DFT results

Compound; Symmetry; System; Method; Remark; ΔHf (EF = E_VBM + Eg/2) [eV]
monoclinic AlNbO4; C2/m; Cl on O's site, site 4i at 0.14 0 0.03, in the growth that favours it most; r2SCAN with HSE06 band edges; -; 0.54
HfTiO4; I41/a; Hf on Ti's site, in the growth that favours it most; r2SCAN with HSE06 band edges; -; 0.18
orthorhombic La2TiO5 (lanthanum titanium oxide); Pnma; Al-on-Ti substitution (Al_{Ti}), under the most favorable growth conditions for the defect; r2SCAN with HSE06 band edges; -; 0.19
cubic Ca6HfO8 (calcium hafnium oxide); Fm-3m; Hf-on-Ca antisite (Hf_{Ca}), under the most favorable growth conditions for the defect; r2SCAN with HSE06 band edges; -; -1.77
trigonal Mg4Nb2O9 (magnesium niobium oxide); P-3c1; Cl-on-O substitution (Cl_{O}), 12g site at (0.03, 0.35, 0.92), under growth conditions most favorable to the defect; r2SCAN with HSE06 band edges; -; 0.88
chalcopyrite silver gallium diselenide; -; Ga interstitial (Ga_{i}), under the most favorable growth conditions for the defect; r2SCAN+rVV10 with HSE06 band edges; further charges may be stable; 2.11
orthorhombic Ca2TiO4 (calcium titanium oxide); Pnma; Al-on-Ti substitution (Al_{Ti}), under the most favorable growth conditions for the defect; r2SCAN with HSE06 band edges; further charges may be stable; 0.21
cubic Ba2CaTeO6; Fm-3m; La-on-Ba substitution (La_{Ba}), under the most favorable growth conditions for the defect; r2SCAN with HSE06 band edges; further charges may be stable; 0.55